Mg3RhPt2 (P4/mmm) was studied in r²SCAN, where its principal EFG component V_zz at the Rh site equals 1.84 ×10²¹ V/m² and its η_Q(Rh) equals 0.00. Within r²SCAN, La4RuIr2 (C2/m, No. 12) is found to have a principal EFG component V_zz at the Ru site of -8.94 ×10²¹ V/m², a η_Q(Ru) of 0.66, a magnitude of e²qQ/h at the Ru site of 99.5 MHz and a highest ν_NQR(Ru) of 27.8 MHz.